crystal  system  theory  remark  ΔEB(Ti 2p) relative to the same atom in the defect-free system [eV]  Ti 2p ΔBE, initial-state part (with defect minus without, same atom) [eV]  final-state relaxation contribution to the Ti 2p BE shift vs. the same atom with no defect [eV]
monoclinic HfO2(001) slab contacted on both sides by TiN(111)  Ti atom (bonded to 3 N at 2.01 to 2.10 Å and 2 O at 2.02 to 2.19 Å; 2.0 Å from the defect's centre; in the electrode's outer plane) at an O vacancy (0.9 Å outside the electrode's outer plane) in a stack  PBEsol ΔSCF on r²SCAN geometries  atoms' shifts narrowly missed their lab check; one small model of the interface  -0.36  -0.46  0.10